DFT results

trigonal CsPTeO6 (P312) / HSE06 / calculated energy band gap 5.08 eV
K3AuZn2As3 (P-62m) / PBE / formation energy from the elements -0.43 eV atom⁻¹
Li2CuMnBr6 (P1) / r2SCAN+U / calculated density 4.24 g/cc
tetragonal LiYO2 (I4_1/amd) / r2SCAN / total magnetic moment per atom 0.00 μB/atom
barite-type BaSeO4 / diffusion Monte Carlo on cohesion (with LDA's fixed nodes) / E_coh (DMC) 4.47 eV atom⁻¹
cubic NaFePd2 (Fm-3m) / r2SCAN / maximum on-site magnetic moment 3.49 μB / magnetisation μ0M 0.74 T / absolute DOS spin polarization at EF 75 % / min(E_non-FM) − EFM 17 meV per magnetic atom
rhombohedral Tl3AlF6 (R-3) / r2SCAN+rVV10 / volume per atom 16.7 Å³ per atom
monoclinic LaY3I6 (Cm) / r2SCAN+rVV10 / total magnetic moment per atom 0.00 μB/atom